Calculated properties

At the transition-state theory on rev-vdW-DF2//r2SCAN+rVV10 (no better than guessing on published processes) level, the initial uptake of RuO4 after the inhibitor diethyl sulfide (100 Pa; a layer with a one-molecule gap in each cell wherever it stays) on uncovered Cu(111) compared with a SiOCH surrogate, methylated amorphous SiO2 carrying 2.8 Si-bound CH3 and 1.4 OH per nm² (partial pressure of the precursor: 10 Pa) (remark: this method missed its lab check on sticking probabilities; first steps on ideal surfaces, not a film's selectivity; one patch of a glass that a learned potential made; the slab may have a lower form; this approach missed its lab check on selectivity; uptake on Cu(111) is rough; uptake on SiOCH may be too low) shows a log10[uptake rate on Cu(111) / uptake rate on SiOCH] at 150 °C of 13.8, a log10[uptake rate on Cu(111) / uptake rate on SiOCH] at 250 °C of 11.9 and a log10[uptake rate on Cu(111) / uptake rate on SiOCH] at 350 °C of 10.6.